Calculated properties

| Compound | System | Theory | Lowest zone-center optical phonon frequency (negative if imaginary) [cm-1] |
|---|---|---|---|
| elpasolite FeNaK2F6 | - | MACE-MPA-0 (machine-learned potential) | -36.40 |
| B2 SiRu | ε_biax = +1.6% in the (001) plane, all other strains zero | AM05 | 218.6 |